DFT results

TaV2MoCN3 (space group P3m1) | PBE | density ρ: 9.219 g/cm3 | average nearest-neighbour interatomic distance: 2.119 Å | cell parameter a: 2.849 Å | unit-cell parameter c: 11.09 Å | average nearest-neighbor distance at the 6-coordinate V site: 2.096 Å
SnGeN2 (space group Ima2), (010)-plane biaxial strain: -3% | PET-OMat-S (machine-learned potential) | cell volume per atom: 13.8 A^3/atom
Pb2FeNbO6 (space group Pmm2) | PET-OMat-S (machine-learned potential) (remark: without LO-TO splitting) | highest optical phonon frequency at Γ: 777 1/cm
PbSrRu2O6 (space group Amm2), with the lattice vectors of BaSrRu2O6 | PBEsol | average nearest-neighbour interatomic distance: 2.104 Å | average nearest-neighbor distance at the 8-coordinate Pb site: 2.600 Å
Rb4WS4 (space group P-43m) | PET-OMat-S (machine-learned potential) | longitudinal wave speed c_L in a polycrystal: 2.305 km s⁻¹ | aggregate shear-wave velocity V_S: 1.328 km s⁻¹ | θ_D from elastic constants: 133.8 K
K3Mn2NiF9 (space group P6_3/mmc) | PBE+U | magnetic moment per atom: 0.00 Bohr magnetons per atom
TiSiO4 (space group F-43m) | PBEsol (remark: doubtful) | lowest ω_opt(Γ) (< 0 if imaginary): 16.98 1/cm
α-Bi2O3 (space group P2_1/c), (010)-plane biaxial strain: -1.5% | CHGNet 0.3.0+D3(BJ) (machine-learned potential) (remark: doubtful: it relaxed to a cell whose proportions differ from the given one's by over 8%) | elastic strain energy: 2.677 meV atom⁻¹ | half-trace of the in-plane stress tensor (compression negative): -1.762 GPa
ScInN2 (space group P4/mmm), +0.5% uniaxial strain along [001] | LDA | strain averaged over the two transverse directions: -0.131 %
Ca3TiCAs2 (space group P-6m2) | PBEsol (remark: not the ground state) | magnetic moment per atom: 0.17 Bohr magnetons per atom
Sn5Ge4Si (space group R3m) | r2SCAN+rVV10 (remark: doubtful: it includes the strain energy of another functional's geometry) | E_form: 0.14 eV atom⁻¹
AlB2-type YB2 (space group P6/mmm), (0001)-plane biaxial strain: +0.8% | PBE | computed band gap: 0.00 eV; vs observed: unstrained YB2 (P6/mmm): band gap = 0 eV (metallic, no gap)